DFT results

r2SCAN predicts that a Zn atom (bonded to 3 O; to 4 O without the defect; 2.60 Å from the defect) at an O vacancy (charge +2; the missing O was bonded to 2 Ga and 1 Zn; nearest metals Ga at 2.1 Å, Zn at 2.6 Å, Zn at 3.0 Å, Ga at 3.3 Å and Zn at 3.4 Å) in amorphous Ga-Zn-O with Ga:Zn = 1:5 (remark: such values missed their lab check; a learned potential made the glass) has a quadrupole coupling C_Q of ⁶⁷Zn of 49.1 MHz and a field-gradient asymmetry η of 0.48. LAK on r2SCAN geometries predicts that a Zn atom (bonded to 4 O; 3.79 Å from the defect) at interstitial H (charge -1; as a hydroxyl; nearest metals Zn at 2.0 Å, Zn at 2.3 Å, Zn at 2.5 Å, Zn at 2.5 Å and Zn at 2.8 Å) in amorphous In-Zn-O with In:Zn = 1:5 (remark: such values missed their lab check; a learned potential made the glass; it may ionize in a larger cell; metals trap two of the electrons, and in HSE06 such forms are almost never as stable as charge +1) has a quadrupole coupling C_Q of ⁶⁷Zn of 24.5 MHz.